Calculated properties

Within MS-PBEl, rhombohedral Pb4S2SeTe [R3m] (R3m ordering, 10% unlike pairs) (remark: doubtful: it includes the strain energy of another functional's geometry) is found to have an E_rel (reference: R-3m ordering, 40% unlike pairs) of -0.688 meV atom⁻¹.

tetragonal Ag7Pd2 intermetallic [I4/mmm] was studied in PET-OMat-S (machine-learned potential) (remark: without LO-TO splitting), where its ω_max(Γ) equals 177 cm-1.